1. 2H-aluminium nitride, S-vacancy pair (S_N–V_Al), charge +1, spin 3/2, about Cs symmetry, nucleus: Al with 4 N at 1.87 to 1.88 Å, 1.88 Å from the atom with the most spin, mean of 2 alike: HSE06 (remark: the ground state is unsure) quadrupole coupling eQVzz/h of ²⁷Al -2.86 MHz, field-gradient asymmetry η 0.88, net spin on the atom (in its Voronoi cell) 0.002 electrons, net s spin on the atom (in its PAW sphere) -0.003 electrons, net p spin on the atom (in its PAW sphere) -0.004 electrons, net d spin on the atom (in its PAW sphere) 0.005 electrons
2. alpha-aluminum(III) oxide [R-3c], Ta interstitial (Ta_i), charge +2, spin 1/2, about Ci symmetry, nucleus: Al with 6 O at 1.77 to 2.22 Å, 2.33 Å from the atom with the most spin, mean of 2 alike: DD-PBE0 on HSE06 geometries (remark: this charge is never the stable one) quadrupole coupling eQVzz/h of ²⁷Al -10.7 MHz, net spin on the atom (in its Voronoi cell) 0.006 electrons